First-principles data

When Hf2NbAl (Cmcm, No. 63) (-2% uniaxial strain along [001]) is calculated with r2SCAN, the density of states within about 0.2 eV of the Fermi level is 0.766 states/eV per atom, the energy relative to the unstrained cell is 4.084 meV/atom and the uniaxial stress, positive in tension is -3.209 GPa. We ran WC on MgCd3 (Pmmn, No. 59) (on the lattice of MgAg3) and found that its density of states within about 0.2 eV of the Fermi level is 0.214 states/eV per atom. When V4W (R-3m) is calculated with EV93, the density of states within about 0.2 eV of the Fermi level is 1.426 states/eV per atom. We ran r2SCAN on CSi7 (P-4m2, No. 115) (+3% uniaxial strain along [110], other dimensions held) and found that its density of states within about 0.2 eV of the Fermi level is 0.021 states/eV per atom, its energy relative to the unstrained cell is 9.067 meV/atom and its uniaxial stress, positive in tension is 5.578 GPa. We ran PBEsol on RhCd3Cu4 (I4/mmm, No. 139) and found that its density of states within about 0.2 eV of the Fermi level is 0.370 states/eV per atom. When In4BN4As (R3m) (at 1 GPa) is calculated with PBEsol, the density of states within about 0.2 eV of the Fermi level is 0.182 states/eV per atom. When Hf3AlN2 (Immm, No. 71) is calculated with PBEsol, the density of states within about 0.2 eV of the Fermi level is 0.296 states/eV per atom. We ran r2SCAN on TaCr5 (Cmmm, No. 65) and found that its density of states within about 0.2 eV of the Fermi level is 0.570 states/eV per atom.